{"compound": "ThNbC2", "space_group": "Pnma", "method": "r2SCAN", "plasma frequency [eV]": 2.83, "rms Fermi velocity [×10⁵ m/s]": 3.90, "resistivity times mean free path [×10⁻¹⁶ Ω m²]": 25.3, "lowest plasma frequency [eV]": 2.29, "highest plasma frequency [eV]": 3.35, "resistivity times mean free path along best axis [×10⁻¹⁶ Ω m²]": 19.5}
{"compound": "LaOsRhB2", "space_group": "F222", "method": "r2SCAN", "plasma frequency [eV]": 2.89, "rms Fermi velocity [×10⁵ m/s]": 4.48, "resistivity times mean free path [×10⁻¹⁶ Ω m²]": 27.4, "lowest plasma frequency [eV]": 2.49, "highest plasma frequency [eV]": 3.44, "resistivity times mean free path along best axis [×10⁻¹⁶ Ω m²]": 19.2}
{"compound": "Mg6Ga10Al", "space_group": "P-31m", "method": "r2SCAN", "plasma frequency [eV]": 6.92, "rms Fermi velocity [×10⁵ m/s]": 9.78, "resistivity times mean free path [×10⁻¹⁶ Ω m²]": 10.6, "lowest plasma frequency [eV]": 6.85, "highest plasma frequency [eV]": 7.06, "resistivity times mean free path along best axis [×10⁻¹⁶ Ω m²]": 10.2}
{"compound": "Ti3TaFe8", "space_group": "R3m", "method": "r2SCAN", "plasma frequency [eV]": 3.55, "rms Fermi velocity [×10⁵ m/s]": 3.23, "resistivity times mean free path [×10⁻¹⁶ Ω m²]": 13.5, "lowest plasma frequency [eV]": 3.39, "highest plasma frequency [eV]": 3.63, "resistivity times mean free path along best axis [×10⁻¹⁶ Ω m²]": 12.9}
{"compound": "Ba2Zn2In", "space_group": "Cmmm", "method": "r2SCAN", "plasma frequency [eV]": 3.72, "rms Fermi velocity [×10⁵ m/s]": 5.26, "resistivity times mean free path [×10⁻¹⁶ Ω m²]": 19.5, "lowest plasma frequency [eV]": 2.43, "highest plasma frequency [eV]": 4.23, "resistivity times mean free path along best axis [×10⁻¹⁶ Ω m²]": 14.5}
{"compound": "Sr2CuAu3Ge4", "space_group": "P-4m2", "method": "r2SCAN", "plasma frequency [eV]": 5.04, "rms Fermi velocity [×10⁵ m/s]": 7.50, "resistivity times mean free path [×10⁻¹⁶ Ω m²]": 15.0, "lowest plasma frequency [eV]": 4.24, "highest plasma frequency [eV]": 5.40, "resistivity times mean free path along best axis [×10⁻¹⁶ Ω m²]": 12.9}
{"compound": "NbPd2Au", "space_group": "Pmmn", "method": "r2SCAN", "plasma frequency [eV]": 4.13, "rms Fermi velocity [×10⁵ m/s]": 4.17, "resistivity times mean free path [×10⁻¹⁶ Ω m²]": 13.4, "lowest plasma frequency [eV]": 2.98, "highest plasma frequency [eV]": 5.78, "resistivity times mean free path along best axis [×10⁻¹⁶ Ω m²]": 6.96}
{"compound": "Y5ScCu4", "space_group": "P4/mmm", "method": "r2SCAN", "plasma frequency [eV]": 3.39, "rms Fermi velocity [×10⁵ m/s]": 3.96, "resistivity times mean free path [×10⁻¹⁶ Ω m²]": 18.4, "lowest plasma frequency [eV]": 1.20, "highest plasma frequency [eV]": 4.07, "resistivity times mean free path along best axis [×10⁻¹⁶ Ω m²]": 12.9}
{"compound": "Zr2TaRu", "space_group": "Imm2", "method": "r2SCAN", "plasma frequency [eV]": 4.40, "rms Fermi velocity [×10⁵ m/s]": 4.21, "resistivity times mean free path [×10⁻¹⁶ Ω m²]": 11.5, "lowest plasma frequency [eV]": 3.03, "highest plasma frequency [eV]": 5.23, "resistivity times mean free path along best axis [×10⁻¹⁶ Ω m²]": 8.20}
{"compound": "FeCo3Ga2", "space_group": "P4/mmm", "method": "r2SCAN", "plasma frequency [eV]": 4.60, "rms Fermi velocity [×10⁵ m/s]": 5.29, "resistivity times mean free path [×10⁻¹⁶ Ω m²]": 13.4, "lowest plasma frequency [eV]": 3.44, "highest plasma frequency [eV]": 5.08, "resistivity times mean free path along best axis [×10⁻¹⁶ Ω m²]": 11.3}
{"compound": "CrPaAsO6", "space_group": "P-31c", "method": "r²SCAN+U", "plasma frequency [eV]": 1.23, "rms Fermi velocity [×10⁵ m/s]": 2.96, "resistivity times mean free path [×10⁻¹⁶ Ω m²]": 96.2, "lowest plasma frequency [eV]": 1.20, "highest plasma frequency [eV]": 1.29, "resistivity times mean free path along best axis [×10⁻¹⁶ Ω m²]": 90.4}
{"compound": "TiVGa2", "space_group": "P4/mmm", "method": "r2SCAN", "plasma frequency [eV]": 3.92, "rms Fermi velocity [×10⁵ m/s]": 4.83, "resistivity times mean free path [×10⁻¹⁶ Ω m²]": 16.1, "lowest plasma frequency [eV]": 3.80, "highest plasma frequency [eV]": 4.16, "resistivity times mean free path along best axis [×10⁻¹⁶ Ω m²]": 15.1}
{"compound": "LaAgGa", "space_group": "Pmma", "method": "r2SCAN", "plasma frequency [eV]": 3.56, "rms Fermi velocity [×10⁵ m/s]": 4.31, "resistivity times mean free path [×10⁻¹⁶ Ω m²]": 18.0, "lowest plasma frequency [eV]": 2.84, "highest plasma frequency [eV]": 4.09, "resistivity times mean free path along best axis [×10⁻¹⁶ Ω m²]": 13.6}
{"compound": "Y2Ir3Ga9", "space_group": "Cmcm", "method": "r2SCAN", "plasma frequency [eV]": 3.54, "rms Fermi velocity [×10⁵ m/s]": 5.68, "resistivity times mean free path [×10⁻¹⁶ Ω m²]": 23.6, "lowest plasma frequency [eV]": 2.75, "highest plasma frequency [eV]": 3.88, "resistivity times mean free path along best axis [×10⁻¹⁶ Ω m²]": 19.4}
{"compound": "Sc3Te4", "space_group": "Pbam", "method": "r²SCAN+rVV10", "plasma frequency [eV]": 2.09, "rms Fermi velocity [×10⁵ m/s]": 3.71, "resistivity times mean free path [×10⁻¹⁶ Ω m²]": 43.3, "lowest plasma frequency [eV]": 1.69, "highest plasma frequency [eV]": 2.69, "resistivity times mean free path along best axis [×10⁻¹⁶ Ω m²]": 25.9}
{"compound": "Ru2O5", "space_group": "C2/c", "method": "r2SCAN", "plasma frequency [eV]": 0.47, "rms Fermi velocity [×10⁵ m/s]": 1.56, "resistivity times mean free path [×10⁻¹⁶ Ω m²]": 406, "lowest plasma frequency [eV]": 0.28, "highest plasma frequency [eV]": 0.66, "resistivity times mean free path along best axis [×10⁻¹⁶ Ω m²]": 227}